clean (100) surface of germanium with p(2×2) ordering of buckled dimers, surface Ge atom (bonded to H and 3 Ge; 0.4 Å below the adsorbate-free surface's top heavy atom) beside the adsorbed product of the step MeOH → OMe* + H* (MeOH dissociates at a bond to H), areal coverage of 0.78 per square nanometer; HSE06 ΔSCF on r2SCAN+rVV10 geometries (remark: a 3p hole stands in for the 3d one; the product may have lower forms); core-level Ge 3d5/2 binding energy (from the vacuum level of the adsorbate-free surface, calibrated to one measured line): 33.86 eV; core-level Ge 3d5/2 binding-energy shift (relative to the substrate's own line): 0.04 eV